DFT results

Q: What does r²SCAN give for Zr6C2O [Pnnm, #58]?
A: The net magnetic moment is 0.00 μB/atom.

Q: What does r2SCAN+rVV10 give for Li6AuIn [R-3m, #166]?
A: The net magnetic moment is 0.00 μB/atom.

Q: What does r²SCAN give for La4Au [I4/m, #87]?
A: The net magnetic moment is 0.00 μB/atom.

Task: estimate the HSEsol result for Ca8Y7Bi8TiSe32 [C2/m, #12] (remark: the magnetic order is undecided).
Answer: net magnetic moment 0.02 μB/atom